Calculated properties

When a (101) slab of tetragonal Al2TeSe4 in I4/m (9.7 Å film) is calculated with DFT (r2SCAN), the electron affinity is 4.24 eV.
We ran r2SCAN+rVV10 on the V_Ti^{0} defect in trigonal Ti6Sn2O in P-3m1 (27-atom cell, from the pure elements) and found that its energy of formation is 1.60 eV.
When a (100) slab of triclinic NaPSe3 in P-1 (11.8 Å film) is calculated with DFT (r2SCAN), the electron affinity is 4.18 eV.
When a (100) slab of tetragonal Zr4Ag3 in I4/mmm (6.7 Å film) is calculated with EAM (force field), the γ_surf is 1.42 J/m2.
We ran DFT (PBEsol) on a (110) film of GdCu2In (about 9 Å thick, with Ti for the outermost Gd) and found that its average nearest-neighbor distance ⟨dNN⟩ is 2.627 angstrom, its thickness d from the bottommost to the topmost atom is 6.942 angstrom and its dNN between a substituted site and the rest of the film is 2.483 angstrom.
We ran DFT (PBEsol) on the (100) surface of Rh3Pd in I4/mmm (5.7 Å film) and found that its workfunction is 5.13 eV.
When the V_Rh^{0} defect in tetragonal Rh2PdSn in I4/mmm (32-atom cell, from the pure elements) is calculated with SCAN (remark: doubtful: it includes the strain energy of another functional's geometry), the energy of formation is 0.52 eV.
We ran DFT (r2SCAN) on Bi substituting for Mg in MgAl2O4 spinel in Fd-3m (1 in 8) and found that its energy of substitution is 9.50 eV.
We ran DFT (r2SCAN) on tetragonal LiAlH4 in I41/a (remark: doubtful) and found that its c lattice constant is 10.28 angstrom.
We ran hybrid DFT (HSE06) on rhombohedral Cs5AuAs2 in R-3m and found that its atomic volume is 40.8 Å³ per atom.
We ran AM05 on the Bi_Ti defect (5-fold site) in monoclinic HfTi2GeO8 in Cm (1 in 6) (remark: doubtful: it includes the strain energy of another functional's geometry) and found that its energy of substitution is 7.05 eV.
We ran r2SCAN+rVV10 on L12 Fe3Pt and found that its DOS near EF (about ±0.4 eV) is 0.843 states/eV per atom, its spin polarisation of the electronic states near the Fermi level is -75.07 % and its maximum spin magnetic moment on a single atom is 3.079 Bohr magnetons. In experiments on Fe3Pt (Pm-3m), the ordered moment is 2.7 μB (ordered fcc, for Fe).